crystal, case, method, remark, shortest V-N distance from the solute [Å], shortest V-Ru distance from the solute [Å], net Bader charge of the V solute [e], m_Hirshfeld of the V solute [Bohr magnetons], Voronoi cell volume of the V solute [Å³]
vanadium at the coincidence interface joining Ru(0001) to β-Si3N4(0001), "site of lowest segregation energy, one solute atom per 1.58 nm², near-coincidence match of 25:3 surface cells, in-plane rotation 30°, misfit accommodated by straining Si3N4 2.6% and 2.6%", r²SCAN, "an idealized interface, with no sites tried inside the Si3N4", 1.99, 2.55, 1.28, 0.00, 14.2